Computed values

When trigonal Au2Ca4O9 [P-3c1] is calculated with r²SCAN, the bulk modulus is 114 GPa.
We ran r²SCAN on tetragonal Ni2Si2Y [I4/mmm] and found that its bulk modulus is 148 GPa.
We ran PBEsol on monoclinic BiHf2InO8 [P2] and found that its bulk modulus is 151 GPa.
When tetragonal Fe2GeNa2O6 [P43] is calculated with r²SCAN+U, the bulk modulus is 49 GPa.
We ran r²SCAN on tetragonal Ga2NTa4 [P4/mmm] and found that its bulk modulus is 201 GPa.
When Ir3ZnGa2 [P4/mmm] is calculated with PBEsol, the bulk modulus is 246 GPa.
We ran r²SCAN on orthorhombic C4Hf3Ta5 [Pmc21] and found that its bulk modulus is 227 GPa.
We ran r²SCAN on rhombohedral Ca2GeHfO6 [R3] and found that its bulk modulus is 146 GPa.